1. Cs2BiPb3 in R-3m: r2SCAN (remark: doubtful) N(E) within ~0.2 eV of EF 0.524 states/eV per atom
2. NbW2Mo2 in Fmm2, +0.75% biaxial strain in the (001) plane: PBE N(E) within ~0.2 eV of EF 0.494 states/eV per atom, energy difference ΔE with respect to the unstrained lattice 2.312 meV per atom, mean in-plane stress σ∥ (positive = tensile) 3.043 GPa